DFT results

At the DD-PBE0 on HSE06 geometries level, a substitutional Au impurity at the Al site in 2H-AlN (charge +2, spin 1, about C3v symmetry, nucleus: Al with 4 N at 1.86 to 1.92 Å, 1.92 Å from the atom with the most spin, mean of 3 alike) (remark: the sign means little, as η is near 1) shows a quadrupole coupling eQVzz/h of ²⁷Al of 7.24 MHz.